Calculated properties

r2SCAN+U gives F3NaNi in #161 a calculated least direct gap of 5.17 eV.
vdW-DF-cx gives NbSe2Br2 in C2/m an exfoliation energy of 16.7 meV/Å².
r²SCAN predicts that KRuO3 in Fd-3m has a net moment of 0.00 μB per atom.
G0W0 from r2SCAN, before the exciton predicts that Cs4P2O7 in C2/m has a calculated band gap by G0W0, before the exciton of 7.70 eV.
r²SCAN predicts that Ba2BrLuO3 in #129 has a net moment of 0.00 μB per atom.
r²SCAN gives Fe3Li4NiO8 in #5 a largest atomic moment of 3.84 μB, a magnetisation of 0.50 T and a lead of parallel spins over the best other order of -45 meV per magnetic atom.
r2SCAN+U predicts that Bi2FeMnO6 in #12 has an energy of formation of -1.60 eV per atom.
r²SCAN predicts that HgO6Pb2W in #2 has a volume of 18.9 Å³ per atom.
r²SCAN predicts that Li3PSe4 in P-43m has an electronic permittivity by r2SCAN of 3.00.
r²SCAN predicts that NOU in #131 has a density of 11.75 g/cm³, an energy above competing phases of 23 meV/atom and a cohesive energy of 6.97 eV/atom.
HSE gives zinc-blende AlAs in #216 a calculated band gap of 2.09 eV. Measurements on AlAs (F-43m) find a band gap of 2.16 eV (approximate).
PBE+U gives FeNbBr6 in P-31m a volume of 37.5 Å³ per atom.
PET-MAD, harmonic (on a structure that the potential relaxed and DFT didn't) gives Cd4KP3 in #63 a lowest optical phonon at Γ (negative if imaginary) by a learned potential of 33 cm⁻¹, a highest phonon at Γ without the LO shift by a learned potential of 277 cm⁻¹, a lowest phonon among the waves that double the cell (negative if imaginary) by a learned potential of 12 cm⁻¹, a most imaginary phonon (negative, or 0 if there is none) by a learned potential of 0 cm⁻¹, a top of the phonon spectrum by a learned potential of 287 cm⁻¹ and a mean phonon frequency by a learned potential of 137 cm⁻¹.
r2SCAN with independent particles and r2SCAN's gap gives S3Zr in #11 (gap: own, wavelength: 589, thickness: 500) a spread of the onset of absorption between polarisations of 0.22 eV, an absorption coefficient at 589 nm of 9.05 per μm, a limiting solar efficiency of a film 500 nm thick of 19.8 % and an electronic permittivity by independent particles of 7.68.
r2SCAN+D4 gives GeHfTe4 in #36 a step in the vacuum level across a free layer of 0.00 eV.
HSE gives Br3MoSe in #12 a calculated least direct gap of 1.25 eV.